Simulation summary

| compound | symmetry | system | method | remark | result |
|---|---|---|---|---|---|
| Cu3Au-type Ni3In | - | - | DFT-LDA | - | density of states N(E) averaged over approximately E_F ± 0.4 eV 1.232 states/eV per atom; spin polarization around the Fermi energy -22.29 %; largest atomic spin magnetic moment 0.218 Bohr magnetons |
| Ti2Pt9Ge | P4/mmm | neutral Pt vacancy (site 1 of 4), 24-atom cell, from the pure elements | r2SCAN meta-GGA | - | ΔE_f 0.74 eV |
| Ga4N2AsSb | P-4m2 | Te substituting for Sb, 1 in 4 | DFT (PBEsol) | doubtful | density of states N(E) averaged over approximately E_F ± 0.4 eV 0.202 states/eV per atom |
| (11-20) ScSnO2 surface | R-3m | 4.8 Å film | r2SCAN meta-GGA | - | average distance from each atom to its closest neighbor 2.085 Å; height difference between the highest and lowest nuclei in the film 3.483 Å; shortest interatomic distance d_min 1.997 Å |